Calculated properties

r²SCAN+rVV10 with HSE06 band edges predicts that Bi(0001) on BP(110) (zinc blende structure) has an n-type SBH of 1.38 eV.
r²SCAN+rVV10 with HSE06 band edges predicts that the Pd (111)/1L Sb$_{2}$Te$_{3}$ contact (remark: this method failed a lab check: a barrier's change between two contacts, against spectra) has an n-type SBH of 0.013 eV and a p-type SBH of 0.721 eV.
r²SCAN with HSE06 band edges gives Nb$_{3}$Ga$_{2}$ on a BAs (001) substrate (remark: this method failed its lab check) an n-type SBH of 1.21 eV and a p-type SBH of 0.55 eV.
r²SCAN+rVV10 with HSE06 band edges gives the TaC (100)/1L ZrS$_{3}$ contact (remark: this method failed a lab check: a barrier's change between two contacts, against spectra) an n-type SBH of -0.003 eV and a p-type SBH of 2.027 eV.
r²SCAN with HSE06 band edges predicts that ZrNi$_{3}$ on an AlGaN$_{2}$ (10$\bar{1}$0) substrate (remark: this method failed its lab check) has an n-type SBH of 2.08 eV and a p-type SBH of 2.10 eV.
r²SCAN with HSE06 band edges gives RhGe on a Si (111) substrate an n-type SBH of 0.49 eV and a p-type SBH of 0.63 eV.
r²SCAN with hybrid band edges gives a-Nb$_{0.8}$Mg$_{0.2}$O$_{1.89}$N$_{0.21}$/4H-SiC (remark: a learned potential made the glass; this method failed a lab check: barrier for electrons) a conduction band offset (CBO, Nb$_{0.8}$Mg$_{0.2}$O$_{1.89}$N$_{0.21}$ relative to 4H-SiC) of -0.226 eV.
r²SCAN+rVV10 with HSE06 band edges gives Bi$_{2}$Al$_{4}$O$_{9}$ (010) with a TaN (10$\bar{1}$1) (P$\bar{6}$m2) overlayer (remark: this method failed a lab check: a barrier's change between two metals on one substrate) an n-type SBH of 1.11 eV and a p-type SBH of 2.75 eV.